Manganese replacing germanium (MnGe) in NbGe2 (space group #153) (1 in 18) was studied in DFT (PBEsol), where its N(E) within ~0.4 eV of E_F equals 0.383 states/eV per atom, its spin polarization ratio near the Fermi energy equals -0.90 %, its net spin magnetization integrated over the cell equals 3.567 μ_B and its largest local spin magnetic moment μ_spin equals 3.248 μ_B.

Sr2LaMg3Pd6Hg3 (space group F222) was studied in SevenNet-0 (machine-learned potential), where its V/N equals 22.5 Å³/atom.